PET-OMat-S (machine-learned potential) predicts that IrPd in Fddd, No. 70 has a volume per atom of 14.7 Å³ per atom.
r²SCAN gives CdZn3Se3Te in R3m, No. 160 a volume per atom of 25.5 Å³ per atom.
GGA-PBEsol predicts that a neutral vacancy (V(Mn)) (11-fold site) in Mn in Cmcm, No. 63 (24-atom cell) has a N(E) within ~0.4 eV of E_F of 1.366 states/eV per atom, a spin polarization near E_F of -0.32 %, a net magnetic moment of the simulation cell (spin only) of 1.728 Bohr magnetons and a highest spin moment of any atom of 1.217 Bohr magnetons.
rVV10 gives a substitutional Sn impurity at the As site (Sn(As)) (site 1 of 3) in ScAs3S6 in P21/m, No. 11 (1 in 12) a ΔE_sub of -0.39 eV.
PET-OMat-S (machine-learned potential) gives BaFeCoP2 in I-4m2, No. 119 a bulk modulus B of 85 GPa.
GGA-PBEsol predicts that K3Na3AsP2H3 in R3, No. 146 has a volume per atom of 22.9 Å³ per atom.
HSE predicts that the (110) surface of SrPo in Fm-3m (11.9 Å film) has an EA of 2.70 eV.
r2SCAN+D3(BJ) predicts that an ultrathin sheet of Hf2ZrTaS8 in C2/m, No. 12 (1 layer) has a work function φ of 5.26 eV.
BEEF-vdW predicts that a substitutional Pd impurity at the Ir site (Pd(Ir)) in IrCoGa2 in Fm-3m, No. 225 (1 in 8) (remark: doubtful) has a net magnetic moment of the simulation cell (spin only) of 3.204 Bohr magnetons.
GGA-PBEsol predicts that a neutral C-site vacancy (V(C)) (site 3 of 6) in Ta3Nb2TiC6 in P1, No. 1 (24-atom cell) (remark: doubtful: it relaxed to a cell whose proportions differ from the given one's by over 8%) has a N(E) within ~0.4 eV of E_F of 0.327 states/eV per atom.
HSE gives Sc5Al3 in P4/mmm, No. 123 a computed energy band gap of 0.00 eV.
MS-B86bl gives an ultrathin sheet of Ag2TcBr6 in R-3, No. 148 (1 layer) a N(E) within ~0.2 eV of E_F of 1.245 states/eV per atom.
TASK gives MgZn2S3 in P63mc a computed widest band gap in the vicinity of the Fermi level of 4.154 eV and a computed occupied-unoccupied gap of 4.154 eV.
HSE gives a substitutional As impurity at the Al site (As(Al)) in MoSi2-type Au2Al (1 in 9) a ΔE_sub of 1.92 eV.
GGA-PBEsol predicts that a substitutional Cd impurity at the Ga site (Cd(Ga)) in Sr2Ni9Ga in Cmmm, No. 65 (1 in 4) has a N(E) within ~0.4 eV of E_F of 1.339 states/eV per atom, a spin polarization near E_F of -24.40 %, a net magnetic moment of the simulation cell (spin only) of 7.578 Bohr magnetons and a highest spin moment of any atom of 0.383 Bohr magnetons.
r²SCAN predicts that a substitutional In impurity at the Tl site (In(Tl)) in ScTlGeBr6 in P312, No. 149 (1 in 6) has a ΔE_sub of 0.53 eV.
SevenNet-l3i5 (machine-learned potential) predicts that Cs2RuCl6(110) in Fm-3m, No. 225 (3.6 Å film) has a surface energy σ of 0.10 J/m².
SevenNet-0 (machine-learned potential) predicts that AgGaO2(100) in Pna21, No. 33 (13.6 Å film) has a surface energy σ of 0.71 J/m².
LDA predicts that a substitutional Bi impurity at the Zn site (Bi(Zn)) in wurtzite ZnS in P63mc, No. 186 (1 in 18) (remark: doubtful) has a net magnetic moment of the simulation cell (spin only) of 0.250 Bohr magnetons and a highest spin moment of any atom of 0.122 Bohr magnetons.
r²SCAN predicts that a substitutional In impurity at the vanadium site (In(V)) in pyrochlore Y2V2O7 (1 in 8) has a ΔE_sub of 3.01 eV.
r2SCAN+SOC gives neutral B in an interstitial position (B(i)) in TaNiP in Pnma, No. 62 (24-atom cell, from the pure elements) an energy of formation of 3.40 eV.
HSE predicts that P substituting for As in InAsS4 in I-4 (1 in 5) (remark: doubtful: it includes the strain energy of another functional's geometry) has a ΔE_sub of -1.05 eV.
r2SCAN+rVV10 gives a substitutional Pt impurity at the Ir site (Pt(Ir)) (site 2 of 3) in MoIr2Co in Amm2, No. 38 (1 in 16) a N(E) within ~0.4 eV of E_F of 0.587 states/eV per atom, a spin polarization near E_F of 12.69 %, a net magnetic moment of the simulation cell (spin only) of 10.72 Bohr magnetons and a highest spin moment of any atom of 1.593 Bohr magnetons.
As measured, Se (phase not stated) has a work function of 5.9 eV (clean surface in vacuum). r²SCAN gives Se(010) in Cmcm, No. 63 (7.8 Å film) a work function φ of 5.08 eV.